RPBE+D4 gives diffusion of titanium in bulk copper (remark: the same calculation in r2SCAN missed its lab check) an energy of the substitutional Ti above the most stable state of Ti there of 0.00 eV and an energy of the pair of substitutional Ti and a vacancy on Cu sites above the most stable state of Ti there of 1.64 eV.

r2SCAN meta-GGA gives Ti diffusion along the Σ7 (21-30)[0001] symmetric tilt grain boundary in hcp Ru (remark: this method missed its lab check) an energy of the substitutional Ti above the most stable state of Ti there of 0.00 eV, an energy of the pair of substitutional Ti and a vacancy on Ru sites above the most stable state of Ti there of 1.39 eV and an energy of the Ti interstitial or interstitialcy above the most stable state of Ti there of 1.14 eV.